Task: estimate the transition-state theory on RPBE//r2SCAN+rVV10 result for the reaction O-AlMeCl* + H2 → O-AlHCl* + CH4 (co-reactant's ligand exchange; following O-H* + AlMe2Cl → O-AlMeCl* + CH4; the grafted Al is bonded to one O and one OH of the surface) on α-cristobalite SiO2(101) with 4.9 single silanols per nm² (1.63 nm² cell) (remark: r2SCAN+rVV10 missed its lab check on barriers).
Answer: decadic logarithm of the rate of passage over the barrier (s⁻¹ per empty site) starting from gas at 1 Torr and 100 °C -24.2, decadic logarithm of the rate of passage over the barrier (s⁻¹ per empty site) starting from gas at 1 Torr and 200 °C -18.3, decadic logarithm of the rate of passage over the barrier (s⁻¹ per empty site) starting from gas at 1 Torr and 300 °C -14.6 and decadic logarithm of the rate of passage over the barrier (s⁻¹ per empty site) starting from gas at 1 Torr and 400 °C -11.9